Computed values

compound	case	theory	remark	result
Al substituting for In near the a-HfO2/a-In3GaZn2O8 interface	a-In3GaZn2O8 side of interface 1, d = 1.5 Å	HSE06	one site in one model; shallow levels aren't counted; includes a wider rearrangement of the stack	thermodynamically stable charge state with EF at the valence band maximum of amorphous In3GaZn2O8 2 e; stable charge state at the CBM of amorphous In3GaZn2O8 0.00 e
amorphous InGaZnO4 of low density (4.75 g/cm³)	O atom (bonded to 1 In, 1 Ga and 2 Zn; 3.10 Å from the defect) at an O vacancy holding one H (charge +1; as H on metal; the missing O was bonded to 3 In; nearest metals In at 1.9 Å, In at 2.1 Å, In at 2.1 Å, Zn at 3.2 Å and Zn at 3.4 Å)	HSE06 on r2SCAN geometries	such values missed their lab check; a learned potential made the glass	C_Q(¹⁷O) 3.93 MHz